DFT results

## orthorhombic Fr3NaBrCl3 in Amm2
mBEEF results
E_f: -2.04 eV per atom

## rhombohedral Ca3Sc4O9 in R3
HSE06 results
remark: doubtful: it includes the strain energy of another functional's geometry
E_f: -3.44 eV per atom

## Mg5Zn2Se3Te4 in R3m
PET-OMat-S+D3(BJ) (machine-learned potential) results
E_f: -0.84 eV per atom

## HfTa2Fe3 in P4/mmm
mBEEF results
E_f: -0.22 eV per atom

## rhombohedral Ba6Ni5O15 in R32
PBEsol results
E_f: -1.84 eV per atom

## orthorhombic CrIr2Co in Pmmn
PET-OMat-S (machine-learned potential) results
E_f: -0.18 eV per atom

## rhombohedral MnNi2Al4 in R-3m
PET-OMat-S (machine-learned potential) results
E_f: -0.50 eV per atom

## tetragonal Sc6In2ON in P4/mmm
r2SCAN results
E_f: -1.47 eV per atom